At the r2SCAN level, Hf2Zr2N3 (R3m) shows a calculated band gap of 0.0 eV.
At the HSE06 level, Na2Cu4S3 (C2/m) (-1.2% biaxial strain in the (010) plane) shows a calculated band gap of 0.9 eV.
According to HSEsol, CuAu-type CuInSe2 has a calculated band gap of 0.6 eV. Experiment gives CuInSe2 (phase not stated) a band gap of 1.04 eV (direct, p-type).
At the rVV10 level, α-GeTe shows a calculated band gap of 0.6 eV. Experiment gives it an optical gap of 0.5 eV.
According to HSE06@PBE, Tl2ZnZrS4 (C2/m) (+1% biaxial strain parallel to (001)) has a calculated band gap of 1.7 eV.
At the HSE06@PBE level, SiC (P63mc) (+1.6% biaxial strain parallel to (0001)) shows a calculated band gap of 2.8 eV. Measurements on unstrained SiC (α, P63mc) find a band gap of 3.0 eV (300 K).
According to HSE06@PBE, wurtzite ZnO (P63mc) has a calculated band gap of 2.5 eV. Experiment gives it a band gap of 3.2 eV (bulk).
According to HSE06, B1 AlN has a calculated band gap of 6.0 eV. Measurements on AlN (wurtzite, P63mc) find a band gap of 6.2 eV (300 K, direct).